Simulation summary

SrCuN [Pnma]
functional: DFT-r2SCAN
total (electronic + ionic) dielectric constant: 15.6

clinopyroxene manganese metagermanate
functional: r2SCAN+U and HSE06
total (electronic + ionic) dielectric constant: 9.9

Sr3WN4 [Pmn21]
functional: DFT-r2SCAN
total (electronic + ionic) dielectric constant: 10.1

CuAlGeSe₄ [I4̄, No. 82]
functional: DFT-r2SCAN
total (electronic + ionic) dielectric constant: 10.4

AgAlTeSe [Cc, No. 9]
functional: r2SCAN and r2SCAN+rVV10
total (electronic + ionic) dielectric constant: 9.0

cubic scandium sesquioxide
functional: DFT-r2SCAN
total (electronic + ionic) dielectric constant: 15.6
measured: static permittivity 14.5

Sr₂Sc₂O₅ [C2/m, No. 12]
functional: DFT-r2SCAN
total (electronic + ionic) dielectric constant: 13.4

Al₄(P₂S₆)₃ [C2, No. 5]
functional: r2SCAN and r2SCAN+rVV10
total (electronic + ionic) dielectric constant: 9.0